{"formula": "C12F8N4O2", "sg": "No. 12", "xc": "r²SCAN+D3(BJ)", "E_form [eV atom⁻¹]": -0.53}
{"formula": "BiCrBr6", "sg": "C2", "xc": "DFT (LDA)", "remark": "doubtful: it includes the strain energy of another functional's geometry", "E_form [eV atom⁻¹]": -1.20}
{"formula": "Ba2RuZnO6", "sg": "No. 225", "xc": "SevenNet-0 (machine-learned potential)", "remark": "not the ground state", "E_form [eV atom⁻¹]": -1.84}
{"formula": "InCu3Se2", "sg": "No. 12", "xc": "N12", "remark": "doubtful: it includes the strain energy of another functional's geometry", "E_form [eV atom⁻¹]": -0.14}
{"formula": "RuPd3Pt2Si3", "sg": "Amm2", "xc": "DFT (r2SCAN)", "E_form [eV atom⁻¹]": -0.63}
{"formula": "Fe5Co2Ni", "sg": "P4/mmm", "xc": "SOGGA11", "remark": "doubtful: it includes the strain energy of another functional's geometry", "E_form [eV atom⁻¹]": 0.06}
{"formula": "Ti3Ir3Ge2Si", "sg": "No. 189", "xc": "DFT (r2SCAN)", "E_form [eV atom⁻¹]": -0.90}
{"formula": "SrEu4Ag5", "sg": "No. 123", "xc": "DFT (r2SCAN)", "E_form [eV atom⁻¹]": -0.29}
{"formula": "Ni3AuSn2", "sg": "P3m1", "xc": "MACE-MPA-0 (machine-learned potential)", "E_form [eV atom⁻¹]": -0.13}
{"formula": "HfPd9Ga2", "sg": "No. 123", "xc": "DFT (LDA)", "E_form [eV atom⁻¹]": -0.65}
{"formula": "Cs2LiRuC6N6", "sg": "Fm-3m", "xc": "MS1", "E_form [eV atom⁻¹]": -0.17}
{"formula": "Pd4InSn2Sb", "sg": "No. 25", "xc": "DFT (r2SCAN)", "E_form [eV atom⁻¹]": -0.41}
{"formula": "Rh6CuNiGa8", "sg": "No. 139", "xc": "DFT (PBEsol)", "E_form [eV atom⁻¹]": -0.58}
{"formula": "Ti5CoSi2", "sg": "No. 115", "xc": "optB86b-vdW", "E_form [eV atom⁻¹]": -0.50}
{"formula": "LaNaSeSO8", "sg": "P3m1", "xc": "TM", "remark": "doubtful: it includes the strain energy of another functional's geometry", "E_form [eV atom⁻¹]": -1.86}
{"formula": "Cd3Sn3S4Se2", "sg": "No. 12", "xc": "mBEEF", "remark": "doubtful: it includes the strain energy of another functional's geometry", "E_form [eV atom⁻¹]": -0.41}
{"formula": "Pb5Si10C", "sg": "No. 156", "xc": "MACE-MPA-0 (machine-learned potential)", "E_form [eV atom⁻¹]": 0.40}
{"formula": "Nb2Ir2GaBi", "sg": "No. 122", "xc": "hybrid DFT (HSE06)", "E_form [eV atom⁻¹]": -0.57}
{"formula": "ScMn2Sn2", "sg": "I4/mmm", "xc": "DFT (PBEsol)", "remark": "not the ground state", "E_form [eV atom⁻¹]": -0.04}
{"formula": "Na2MnSiSe4", "sg": "P-4", "xc": "MACE-MPA-0+D3(BJ) (machine-learned potential)", "remark": "doubtful: it relaxed to a cell whose proportions differ from the given one's by over 8%", "E_form [eV atom⁻¹]": -0.79}
{"formula": "Cd6SSe2Te3", "sg": "No. 12", "xc": "DFT (PBEsol)", "E_form [eV atom⁻¹]": -0.35}
{"formula": "Ge3Si2C", "sg": "No. 156", "xc": "DFT (LDA)", "remark": "doubtful: it includes the strain energy of another functional's geometry", "E_form [eV atom⁻¹]": 0.41}
{"formula": "ordered Cd0.2Mg0.4Zn0.4Se0.2Te0.8", "sg": "No. 8", "xc": "PET-OMat-S+D3(BJ) (machine-learned potential)", "E_form [eV atom⁻¹]": -0.58}
{"formula": "ordered MoS0.2Se0.8Te", "sg": "No. 156", "xc": "r²SCAN+rVV10", "E_form [eV atom⁻¹]": -0.31}